Calculated properties

We ran r2SCAN on Sc3HfZr4N8 [R-3m] and found that its distance between the nearest hafnium and nitrogen atoms is 2.25 Å, its distance between the nearest scandium and nitrogen atoms is 2.26 Å and its distance between the nearest zirconium and nitrogen atoms is 2.27 Å.
When VNi2P3 [Pmc21] is calculated with r2SCAN, the distance between the nearest nickel and phosphorus atoms is 2.20 Å and the distance between the nearest vanadium and phosphorus atoms is 2.40 Å.
We ran r²SCAN+rVV10 on NbVSe5 [P21/m] and found that its nearest-neighbour spacing d(Se–Se) is 2.35 Å, its distance between the nearest vanadium and selenium atoms is 2.43 Å and its distance between the nearest niobium and selenium atoms is 2.64 Å.
When SrMgAu2Si [I-4m2] is calculated with r2SCAN, the distance between the nearest gold and silicon atoms is 2.61 Å, the distance between the nearest magnesium and gold atoms is 2.61 Å and the distance between the nearest strontium and gold atoms is 3.40 Å.
We ran r2SCAN on Ba2Sr8In [C2/m] and found that its distance between the nearest strontium and indium atoms is 3.39 Å, its nearest-neighbour spacing d(Sr–Sr) is 3.85 Å and its distance between the nearest barium and strontium atoms is 4.02 Å.
We ran r2SCAN on MgTa2S4 [Imm2] and found that its distance between the nearest tantalum and sulfur atoms is 2.47 Å and its distance between the nearest magnesium and sulfur atoms is 2.56 Å.
When C13H10ClNO [P-1] is calculated with r²SCAN+rVV10, the distance between the nearest hydrogen and nitrogen atoms is 1.02 Å, the distance between the nearest carbon and hydrogen atoms is 1.08 Å, the distance between the nearest carbon and oxygen atoms is 1.23 Å, the nearest-neighbour spacing d(C–C) is 1.38 Å and the distance between the nearest carbon and chlorine atoms is 1.74 Å.
We ran r2SCAN on Tm3Ir [Pnma] and found that its distance between the nearest thulium and iridium atoms is 2.70 Å.
We ran r²SCAN+rVV10 on Cs3La2ErTe6 [C2/m] and found that its distance between the nearest erbium and tellurium atoms is 3.09 Å, its distance between the nearest lanthanum and tellurium atoms is 3.23 Å and its distance between the nearest cesium and tellurium atoms is 3.77 Å.
When Ca2Pt3 [Cmce] is calculated with r2SCAN, the nearest-neighbour spacing d(Pt–Pt) is 2.63 Å and the distance between the nearest calcium and platinum atoms is 2.99 Å.
When CsRb2AuO [P4/mmm] is calculated with r²SCAN+rVV10, the distance between the nearest rubidium and oxygen atoms is 2.73 Å, the distance between the nearest cesium and oxygen atoms is 2.85 Å and the distance between the nearest cesium and gold atoms is 3.86 Å.
We ran r²SCAN+U+rVV10 on C7H13FeNO9 [P-1] and found that its distance between the nearest hydrogen and oxygen atoms is 0.97 Å, its distance between the nearest hydrogen and carbon atoms is 1.08 Å, its distance between the nearest carbon and oxygen atoms is 1.25 Å, its distance between the nearest nitrogen and carbon atoms is 1.33 Å, its nearest-neighbour spacing d(C–C) is 1.38 Å and its distance between the nearest iron and oxygen atoms is 2.03 Å.
We ran r²SCAN+rVV10 on Rb3Ac2US6 [C2/m] and found that its distance between the nearest uranium and sulfur atoms is 2.88 Å, its distance between the nearest actinium and sulfur atoms is 3.00 Å and its distance between the nearest rubidium and sulfur atoms is 3.34 Å.
When Sr2ZnP [Amm2] is calculated with r²SCAN+rVV10, the distance between the nearest zinc and phosphorus atoms is 2.66 Å, the distance between the nearest strontium and phosphorus atoms is 3.18 Å and the distance between the nearest strontium and zinc atoms is 3.20 Å.
When C14H8CuF4N4O4 [P-1] is calculated with r²SCAN+rVV10, the distance between the nearest nitrogen and hydrogen atoms is 1.03 Å, the distance between the nearest carbon and hydrogen atoms is 1.08 Å, the distance between the nearest carbon and oxygen atoms is 1.24 Å, the distance between the nearest carbon and nitrogen atoms is 1.33 Å, the distance between the nearest carbon and fluorine atoms is 1.34 Å and the nearest-neighbour spacing d(C–C) is 1.36 Å.
We ran r²SCAN+rVV10 on Al2AsSe4 [P4/nnc] and found that its distance between the nearest aluminum and selenium atoms is 2.39 Å and its nearest-neighbour spacing d(As–As) is 2.69 Å.